When AlCu2W in P4mm is calculated with r2SCAN, the V/N is 13.2 Å3/atom.
When BiSbSe2Te in P21/m is calculated with r2SCAN+rVV10, the V/N is 30.1 Å3/atom.
We ran PET-OMat-S (machine-learned potential) on BiMg4 in P-3m1 and found that its V/N is 25.4 Å3/atom.
When CsZnAs in C2/m is calculated with MS0, the V/N is 33.5 Å3/atom.